Calculated properties

With HSE06, we obtain for Cd substituting for In in InSn (P-6m2) (1 in 18) a substitution energy of 0.13 eV.
With PET-MAD-S 1.6 (machine-learned potential), we obtain for Li_Zn (site 3 of 5) in Ca2 In1 Zn7 (#21) (substituted fraction x = 1/21) a substitution energy of -0.11 eV.
With LDA, we obtain for Zn_Li (site 2 of 2) in wurtz-kesterite Li₂CoSnS₄ (substituted fraction x = 1/8) (remark: doubtful: it includes the strain energy of another functional's geometry) a substitution energy of 1.06 eV.
With r2SCAN+SOC, we obtain for Sr_Rh in Rh1 Ti2 (#139) (substituted fraction x = 1/9) a substitution energy of 6.34 eV.